MnV$_5$O$_{12}$ (P2/c) | r²SCAN+U (remark: without LO-TO splitting) | ω$_{max}$(Γ): 828 cm^-1
ZnBeTe2 (Pca21) | DFT-r2SCAN | cell volume per atom: 25.4 Å3/atom